Q: What does vdW-DF2 give for Mn2CoZnC (P4/mmm)?
A: The cell volume per atom is 11.9 Å3/atom.

Q: What does HSE give for LuNi2TaO6 (R3)?
A: The total magnetic moment per atom is 0.00 Bohr magnetons per atom.

Q: What does r²SCAN give for Ti8Co7Ir (I4/mmm)?
A: The total magnetic moment per atom is 0.44 Bohr magnetons per atom.

Q: What does r²SCAN+rVV10 give for Ba2SBr2 (R-3m)?
A: The density is 4.127 g/cm3, the average nearest-neighbour interatomic distance is 3.194 angstrom, the unit-cell parameter a is 4.699 angstrom, the unit-cell edge length c is 29.45 angstrom and the average distance from the Ba site to its 6 nearest neighbors is 3.214 angstrom.

Task: estimate the SevenNet-l3i5 (machine-learned potential) result for Rb2MnI6 (Fm-3m).
Answer: cell volume per atom 41.1 Å3/atom

Q: What does HSE give for HfPd2O6 (P-31m)?
A: The elastic stiffness constant C33 is 265.3 GPa, the elastic stiffness constant C44 is 152.2 GPa, the Poisson's ratio (Voigt–Reuss–Hill average) is 0.299, the longitudinal wave speed cL in a polycrystal is 6.824 km s⁻¹, the transverse sound velocity vt of the polycrystalline aggregate is 3.651 km s⁻¹ and the Debye characteristic temperature from elastic data is 546.1 K.

Task: estimate the r²SCAN result for Ru3CoAgAl4 (Fmm2) (+1.2% biaxial strain in the (001) plane).
Answer: cell volume per atom 14.0 Å3/atom

Task: estimate the r²SCAN result for PdNiGe2 (P21/m).
Answer: shortest Pd–X distance (X in the first shell) 2.496 angstrom and distance from Pd to its farthest first-shell neighbor 2.950 angstrom

Task: estimate the GGA-PBEsol result for Rh3Zn2Sb (P-3m1) (-1.6% uniaxial strain along [11-20]).
Answer: cell volume per atom 14.4 Å3/atom

Task: estimate the GGA-PBEsol result for TaCo6Ti5 (Cmmm) (at 20 GPa).
Answer: distance from Ti to its farthest first-shell neighbor 2.579 angstrom and ΔV/V -8.814 %

Task: estimate the GGA-PBEsol result for Y2Pt10In3Ga (Amm2).
Answer: cell volume per atom 16.7 Å3/atom

Q: What does r²SCAN give for SrSnTeO6 (P312)?
A: The orientationally averaged effective hole mass (harmonic average) is 4.266 m_0, the VRH shear modulus G is 48.68 GPa, the isotropic Young's modulus in the Voigt–Reuss–Hill (VRH) scheme is 125.8 GPa, the elastic stiffness constant C11 is 230.1 GPa and the elastic stiffness constant C12 is 110.1 GPa.